First-principles data

formula & space group & method & remark & mixing energy relative to Ge2Bi2Se5 and Ge2Sb2Se5 in the Cm structure [meV/atom] \\
\hline
monoclinic Ge2BiSbSe5 & Cm & Hartree-Fock & doubtful: it includes the strain energy of another functional's geometry & -22.56 \\